Calculated properties

zirconium titanium nitride (ZrTi2N3) in C2/m / DFT-PBEsol / ΔE_f: -1.92 eV atom⁻¹
TaCoGe in Pnma / DFT-PBEsol / ΔE_f: -0.48 eV atom⁻¹
yttrium indium sulfide (Y3InS) in Cmcm / PET-OMat-S (machine-learned potential) / ΔE_f: -1.08 eV atom⁻¹
ZrPdGe in Pnma / hybrid DFT (HSE06) (remark: doubtful: it includes the strain energy of another functional's geometry) / ΔE_f: -1.08 eV atom⁻¹
CaZn2Al2 in P4/nmm / OFR2 (remark: doubtful: it includes the strain energy of another functional's geometry) / ΔE_f: -0.29 eV atom⁻¹
LaRhPtAl2 in P4/nmm / DFT-PBEsol / ΔE_f: -1.02 eV atom⁻¹
hafnium tin platinum sulfide (HfSnPtS6) in P312, freestanding sheet, 1 layer / rVV10 / ΔE_f: -0.74 eV atom⁻¹
Hf-Ag-Cu-In compound HfAgCuIn in F-43m / DFT (LDA) (remark: doubtful: it includes the strain energy of another functional's geometry) / ΔE_f: -0.12 eV atom⁻¹
Hf-Ti-Nb-Sn compound HfTiNbSn in P4mm / DFT-PBEsol / ΔE_f: -0.30 eV atom⁻¹
Ca3VN3 in Cmcm / hybrid DFT (HSE06) / ΔE_f: -1.13 eV atom⁻¹
magnesium zinc tin oxide (Mg2ZnSn5O8) in Pmm2 / hybrid DFT (HSE06) (remark: doubtful: it includes the strain energy of another functional's geometry) / ΔE_f: -1.46 eV atom⁻¹
barium palladium selenide (BaPdSe2) in Cmcm / DFT-PBEsol / ΔE_f: -1.18 eV atom⁻¹
Sn2GeSe4 in C2/m / optPBE-vdW / ΔE_f: -0.31 eV atom⁻¹
LuScMn2Fe2C4 in C2 / MACE-MPA-0 (machine-learned potential) / ΔE_f: -0.35 eV atom⁻¹
Sn8Ge4PbSi3 in Pm / DFT (LDA) (remark: doubtful: it includes the strain energy of another functional's geometry) / ΔE_f: 0.12 eV atom⁻¹
indium gallium aluminum phosphide (InGaAl3P5) in Imm2 / MACE-MPA-0+D3(BJ) (machine-learned potential) / ΔE_f: -0.46 eV atom⁻¹
tungsten molybdenum oxide (WMo2O8) in P-3m1, freestanding sheet, 1 layer / DFT (r2SCAN) (remark: doubtful: it includes the strain energy of another functional's geometry) / ΔE_f: -2.04 eV atom⁻¹
Fe-Pt-Ni compound Fe3PtNi2 in P4/mmm / SevenNet-0 (machine-learned potential) / ΔE_f: -0.04 eV atom⁻¹
Al2AsSb in P3m1 / PET-OMat-S+D3(BJ) (machine-learned potential) / ΔE_f: -0.19 eV atom⁻¹
PbGeGa2F10 in C2 / hybrid DFT (HSE06) (remark: doubtful: it includes the strain energy of another functional's geometry) / ΔE_f: -2.53 eV atom⁻¹
Mg-Y-Cu-Au compound Mg3Y2CuAu in Amm2 / PET-OMat-S (machine-learned potential) / ΔE_f: -0.34 eV atom⁻¹
InGeGaTe3 in P3m1 / MS1 (remark: doubtful: it includes the strain energy of another functional's geometry) / ΔE_f: -0.16 eV atom⁻¹
Ir2CoPtGe4Si4 in P2/m / DFT (r2SCAN) / ΔE_f: -0.30 eV atom⁻¹
tin tantalum selenide (Sn2TaSe6) in R-3 / revTPSS (remark: doubtful: it includes the strain energy of another functional's geometry) / ΔE_f: -0.51 eV atom⁻¹
rubidium sodium tantalum selenide (RbNa2TaSe4) in I-42m / PET-MAD-S 1.6 (machine-learned potential) / ΔE_f: -1.24 eV atom⁻¹
yttrium scandium nitride (YScN2) in R-3m / DFT-PBEsol / ΔE_f: -1.91 eV atom⁻¹
CuIn2Se3Cl in Cm / r2SCAN+D3(BJ)-ATM (remark: doubtful: it includes the strain energy of another functional's geometry) / ΔE_f: -0.71 eV atom⁻¹
Sc4BiTe3 in Cmmm / DFT (LDA) / ΔE_f: -1.12 eV atom⁻¹
CuPd5In2SnSb in Pm / DFT-PBEsol / ΔE_f: -0.37 eV atom⁻¹
KInH in R-3m / PET-MAD-S 1.6 (machine-learned potential) / ΔE_f: -0.25 eV atom⁻¹
indium gallium telluride (InGa2Te4) in I-42m / rev-vdW-DF2 (remark: doubtful: it includes the strain energy of another functional's geometry) / ΔE_f: -0.21 eV atom⁻¹
Th-Pt compound ThPt2 in I4/mmm / DFT-PBEsol / ΔE_f: -1.20 eV atom⁻¹